FePd2Cu (I4/mmm), spins up-down-up-down
functional: GGA-PBEsol
avg. NN distance r_NN: 2.613 Å

Ga2Ag2La (#139), on the lattice of LaAg2Si2
functional: r2SCAN meta-GGA
avg. NN distance r_NN: 2.661 Å
mean distance between the gallium site and the 5 closest atoms: 2.561 Å

PdCoFe2 (#65), +1.5% biaxial strain in the (001) plane, other dimensions held
functional: GGA-PBEsol
avg. NN distance r_NN: 2.452 Å
shortest Pd nearest-neighbour distance: 2.624 Å
d_max from Pd to its first coordination shell: 3.212 Å

WTeO6 (#65), +1.6% biaxial strain in the (100) plane, other dimensions held
functional: r2SCAN meta-GGA
avg. NN distance r_NN: 1.909 Å
shortest O nearest-neighbour distance: 1.888 Å
d_max from O to its first coordination shell: 1.931 Å